DFT results

| compound | system | method | remark | log10 of the net rate per site in s⁻¹ at 150 °C, ignoring competing reactions | log10 of the net rate per site in s⁻¹ at 250 °C, ignoring competing reactions | log10 of the net rate per site in s⁻¹ at 350 °C, ignoring competing reactions |
|---|---|---|---|---|---|---|
| a-SiO2 slab with 4.1 surface OH per nm² | reaction [C2H3O2]* + AlMe2(OiPr) → Me* + [C2H3O2]AlMe(OiPr) (AlMe2(OiPr) = isopropoxodimethylaluminium) at a full inhibitor layer of acetic acid (bound by AcOH + OH* → C2H3O2* + H2O; 3.4 per nm²), 1.45 nm² cell, gas at 10 Pa | transition-state theory on ωB97M-V//r2SCAN+rVV10 | not checked against measurements; an unconfirmed saddle; one patch of a glass that a learned potential made; the slab has a lower form; with estimated vibrations | -5.8 | -5.1 | -4.8 |